## α-quartz SiO2 in P3221, Mg on Si's site next to N on O's site, charge -1, C1 symmetry
HSE06 at r²SCAN's lattice results
bond length N-Si (at the defect): 1.756 Å

## β-Si3N4(0001) with 6.0 NH2 and 6.0 NH per nm², surface N atom (bonded to 2 Si, and to Al of the adsorbate; 1.4 Å below the adsorbate-free surface's top heavy atom) beside the adsorbed product of the step N-AlMe2* + NH3 → N-AlMe(NH2)* + CH4 (earlier: AlMe3 monomer binds at N-H and loses Me as CH4), coverage 0.67 per nm²
r²SCAN+rVV10 results
remark: the product may have lower forms
bond length N-Si: 1.70 Å
bond length N-Al (to the adsorbate): 1.88 Å